Computed values

1. interstitial H near the interface of HfO2 on Ge(001), 2.3 Å into the Ge from interface 2, the lower (001) face of Ge against HfO2, bonded to 2 Ge at charge +1, bonded to 1 Ge at charge -1: DFT (r2SCAN) (remark: one site in one model; one charge is only metastable; its depth differs with its charge; the same calculation in HSE06 missed its lab check) thermodynamic transition level ε(+1/-1) relative to the Ge valence band maximum -0.40 eV, thermodynamic transition level ε(0/-1) relative to the Ge valence band maximum -0.99 eV
2. a Ge vacancy near the interface of GeO2 on Ge(001), 0.9 Å into the Ge from interface 1, at a site bonded to 2 Ge + 2 O: DFT (r2SCAN) (remark: one site in one model; one charge is only metastable; the defect moves or rebonds away from this site; includes a wider rearrangement of the stack; not converged with the cell's size; the same calculation in HSE06 missed its lab check) thermodynamic transition level ε(0/-2) relative to the Ge valence band maximum 0.41 eV, thermodynamic transition level ε(-2/-4) relative to the Ge valence band maximum 0.61 eV, thermodynamic transition level ε(-3/-4) relative to the Ge valence band maximum 0.60 eV
3. interstitial O near the Al<sub>2</sub>O<sub>3</sub>/Ge(001) interface, 0.1 Å into the amorphous Al2O3 from interface 2, the lower (001) face of Ge against Al2O3, bonded to 1 Al + 2 Ge at charge 0, bonded to 2 Ge at charge -2: hybrid DFT (HSE06) (remark: one site in one model; a metastable level; includes a wider rearrangement of the stack; its rebonding leaves an atom further out short of a bond; the defect moves or rebonds away from this site; not converged with the cell's size; this method missed its lab check) thermodynamic transition level ε(-1/-2) relative to the Ge valence band maximum 0.45 eV, depth of the (-1/-2) transition level below the Ge conduction band edge 0.22 eV, (-1/-2) charge transition level above the a-Al<sub>2</sub>O<sub>3</sub> VBM 2.70 eV, E<sub>CBM</sub>(a-Al<sub>2</sub>O<sub>3</sub>) − ε(-1/-2) 2.73 eV